compound  symmetry  method  remark  result
BaMgZnS3  Cmcm, no. 63  r²SCAN  -  E(VB) − E(VB−1) 0.06 eV
C16H22Fe3N2O20P4  P-1, no. 2  r2SCAN+rVV10  -  C 2p PDOS per atom integrated over occupied states 2.4; mean energy of the filled carbon 2p states measured from the Fermi level -7.58 eV; P 3p PDOS per atom integrated over occupied states 1.2; mean energy of the filled phosphorus 3p states measured from the Fermi level -8.26 eV; O 2p PDOS per atom integrated over occupied states 4.8; mean energy of the filled oxygen 2p states measured from the Fermi level -6.42 eV
Ca2Ir7Al12  P-6, no. 174  r²SCAN  -  average Bader charge of Ca 1.41 e; average Bader charge of Ir -3.73 e; average Bader charge of Al 1.94 e
Nb6CrGa  Pm-3  r²SCAN  -  PDOS(E_F) of niobium 4d orbitals per eV per atom of Nb 0.65; PDOS(E_F) of chromium 3d orbitals per eV per atom of Cr 0.45; PDOS(E_F) of gallium 4s orbitals per eV per atom of Ga 0.022; PDOS(E_F) of gallium 4p orbitals per eV per atom of Ga 0.13
BaSrCoF6  P-31c  r2SCAN+U  -  volume per atom 18 Å³/atom
Sr2BiNiO6  I4/m, no. 87  r2SCAN+U  -  bulk modulus 131 GPa
C4H7NO6  P2_1/c, no. 14  r2SCAN + SOC  -  magnitude of the valence-band spin splitting 0.00 meV; α (VB spin splitting) 0.00 eV Å; conduction band spin-splitting energy 0.00 meV; SOC-induced spin-splitting parameter α (conduction band) 0.00 eV Å
CaIn6Ga2  C2/m, no. 12  r²SCAN  -  interband contribution to ε_2 at 3 eV 8.4; interband contribution to ε_2 at 5 eV 2.1
Cs3RbTl2H6  P-3m1, no. 164  HSE  -  calculated direct band gap 2.51 eV; calculated band gap including spin-orbit coupling 2.05 eV; calculated E_g^dir (with SOC) 2.32 eV
C5H12ClGaO  P2_1/c, no. 14  r2SCAN+rVV10  -  m*_DOS (electrons) 0.56 m₀; electron effective density of states (Nc) at 300 K 1e+19 per cm³; energy separation between the two lowest conduction bands 0.41 eV; hole mass 2.0 m₀; hole density-of-states effective mass 3.9 m₀; N_V (300 K) 1.9e+20 per cm³
BiIn2S4  P4/nnc, no. 126  r2SCAN+rVV10  -  electron effective mass m* 0.54 m₀
Sc2HfSb3  I4/mmm, no. 139  r2SCAN+rVV10  -  PDOS(E_F) of scandium 3d orbitals per eV per atom of Sc 0.42; PDOS(E_F) of hafnium 5d orbitals per eV per atom of Hf 0.69; PDOS(E_F) of antimony 5s orbitals per eV per atom of Sb 0.005; PDOS(E_F) of antimony 5p orbitals per eV per atom of Sb 0.095
Ta3InC2  P6_3/mmc, no. 194  r²SCAN  -  volume-specific absorption cross-section σ_abs/V of a small sphere in H₂O (400–700 nm) 10 μm²/μm³; volume-specific absorption cross-section σ_abs/V of a small sphere in H₂O (700–1350 nm) 3.1 μm²/μm³
ZrCo5B2  Immm, no. 71  r²SCAN  metallic, and in good metals electrons carry most of the heat  bulk-to-shear modulus ratio 2.17; longitudinal wave velocity 6.55 km s⁻¹; speed of sound (transverse waves) 3.50 km s⁻¹; Debye-averaged speed of sound 3.91 km s⁻¹; T_Debye 530 K; minimum lattice thermal conductivity 1.6 W m⁻¹ K⁻¹
CdVF6  P-1, no. 2  HSE  -  calculated direct band gap 3.31 eV
Ni8RuS8  Fm-3m, no. 225  r2SCAN + SOC  -  orbital moment per Ni atom (M ∥ a) 0.004 Bohr magnetons; orbital moment per Ru atom (M ∥ a) 0.005 Bohr magnetons